Computed values

According to r2SCAN, MgSi (space group Pnma, no. 62) has a formation energy from the elements of 0.0 eV/atom.

According to r2SCAN+rVV10, LaZrSb2 (space group R-3m) has a formation energy from the elements of -1.1 eV/atom.

At the r2SCAN level, Ta2MoGa (space group P4/mmm) shows a formation energy from the elements of -0.2 eV/atom.

At the r2SCAN level, PtCu$_{5}$Zn$_{6}$ (space group Cmmm, no. 65) shows a formation energy from the elements of -0.2 eV/atom.

According to r2SCAN, Cs3PaF8 (space group C2/c) has a formation energy from the elements of -3.6 eV/atom.

At the r2SCAN level, HfV$_{2}$Pd$_{8}$ (space group C2/m, no. 12) shows a formation energy from the elements of -0.4 eV/atom.

At the r2SCAN+rVV10 level, Sr2GaBiP (space group P21/m) shows a formation energy from the elements of -0.9 eV/atom.

At the r2SCAN+U level, RbU$_{2}$O$_{5}$F (space group P4/mmm, no. 123) shows a formation energy from the elements of -3.3 eV/atom.

According to r2SCAN, Pd$_{5}$Ag (space group Pmmn, no. 59) has a formation energy from the elements of 0.0 eV/atom.

According to r2SCAN+rVV10, Cs$_{3}$Cu$_{2}$CdBr$_{9}$ (space group P$\bar{3}$m1, no. 164) has a formation energy from the elements of -1.2 eV/atom.

According to r2SCAN, Zn2OF2 (space group Ibam) has a formation energy from the elements of -2.1 eV/atom.

At the r2SCAN level, FeRhPt$_{6}$ (space group P4/mmm, no. 123) shows a formation energy from the elements of -0.1 eV/atom.

At the r2SCAN level, CrFeB (space group Pnma, no. 62) shows a formation energy from the elements of -0.2 eV/atom.

At the r2SCAN level, La$_{2}$Ru$_{3}$ (space group Cmce, no. 64) shows a formation energy from the elements of -0.2 eV/atom.

At the r2SCAN level, Ti4AuZn5 (space group C2/m) shows a formation energy from the elements of -0.2 eV/atom.

According to r2SCAN, YNi4Zn (space group F-43m) has a formation energy from the elements of -0.3 eV/atom.